First-principles data

Formula  Symmetry  Case  Theory  Remark  Result
PbGe7  P3m1  -  vdW-DF2  -  density of electronic states g(E) within roughly 0.2 eV on either side of the Fermi level 0.186 states/eV per atom
BaPb  Cmcm  -  TPSS  -  density of electronic states g(E) within roughly 0.2 eV on either side of the Fermi level 0.443 states/eV per atom
Li$_2$MnCoAs$_2$  P-4m2, tetragonal  -  PBE  doubtful  density of electronic states g(E) within roughly 0.2 eV on either side of the Fermi level 0.581 states/eV per atom; spin polarization ratio near the Fermi energy 0.48 %; maximum site-projected spin moment 2.507 μB
Hf$_3$V$_2$CN$_4$  R3m, rhombohedral  -  PBE  doubtful: the run may have ended in a false, metastable or unconverged electronic or spin state  density of electronic states g(E) within roughly 0.2 eV on either side of the Fermi level 0.541 states/eV per atom; spin polarization ratio near the Fermi energy 15.62 %; maximum site-projected spin moment 0.410 μB
L12 ScPt$_3$  Pm-3m, cubic  -  PBEsol  -  density of electronic states g(E) within roughly 0.2 eV on either side of the Fermi level 0.660 states/eV per atom; ⟨v$_F$⟩ 3.980 10⁵ m/s; polarization-averaged intraband plasma energy 4.874 eV; direction-averaged ρλ 10.29 10⁻¹⁶ Ω m²
IrAl$_3$  R-3m, rhombohedral  -2.4% uniaxial strain parallel to [1-100]  LAK  -  density of electronic states g(E) within roughly 0.2 eV on either side of the Fermi level 0.347 states/eV per atom
ZrMoN2  P-3m1  -  PW91  -  density of electronic states g(E) within roughly 0.2 eV on either side of the Fermi level 0.312 states/eV per atom; ⟨v$_F$⟩ 3.627 10⁵ m/s
ordered Si$_{0.5}$Ge$_{0.25}$Sn$_{0.25}$  P3m1, trigonal  -1.6% uniaxial strain parallel to [11-20]  PBEsol  -  density of electronic states g(E) within roughly 0.2 eV on either side of the Fermi level 0.077 states/eV per atom; total energy per atom referenced to zero strain 2.124 meV atom⁻¹; applied uniaxial stress (σ > 0 for tension) -1.756 GPa
TiNbGe4  F222  -  SCAN  -  density of electronic states g(E) within roughly 0.2 eV on either side of the Fermi level 0.321 states/eV per atom
V2O3  R-3m  -0.8% biaxial strain in the (0001) plane  PBE  -  density of electronic states g(E) within roughly 0.2 eV on either side of the Fermi level 0.428 states/eV per atom
Cu$_3$PAs  Pmm2, orthorhombic  -  PBEsol  -  density of electronic states g(E) within roughly 0.2 eV on either side of the Fermi level 0.484 states/eV per atom
VNbCP  P-6m2, hexagonal  (10-10) biaxial strain, ε = -0.8%  PBEsol  -  density of electronic states g(E) within roughly 0.2 eV on either side of the Fermi level 0.384 states/eV per atom; total energy per atom referenced to zero strain 2.272 meV atom⁻¹; mean in-plane normal stress in the tension-positive convention -3.728 GPa